Computed values

According to r2SCAN+rVV10, La<sub>6</sub>In<sub>2</sub>NF (Fm-3m, No. 225) has an absorption of a small sphere in water (400 to 700 nm) of 25 μm²/μm³ and an absorption of a small sphere in water (700 to 1350 nm) of 5.2 μm²/μm³.